cubic Pt4RuTa (F-43m) by GGA-PBEsol => magnetic moment 0.19 μ_B/atom
MnPt2Se6 (C2/m), sheet, 1 layer by HSE => magnetic moment 0.33 μ_B/atom
hexagonal CoO(10-10) surface (P6_3mc), thickness t = 11.7 Å by TASK (remark: not the ground state) => magnetic moment 1.50 μ_B/atom
Al3NiTi2, (10-10) film, ≈9-Å-thick layer with the outermost Al substituted by Pt, indices in the ordered crystal's lattice basis by r²SCAN (remark: doubtful) => magnetic moment 0.34 μ_B/atom
MnFe2PdNi2, (110) film, about 7 Å thick, with Co for the outermost Mn by HSE => magnetic moment 1.88 μ_B/atom
Np2Pt2In (P4/mbm), (100) surface, 7.6 Å film by r2SCAN+SOC => magnetic moment 1.61 μ_B/atom
tetragonal Ag8Cr (I4/mmm) by GGA-PBEsol => magnetic moment 0.48 μ_B/atom
monoclinic FeSnMgF6 (C2) by HSE => magnetic moment 0.44 μ_B/atom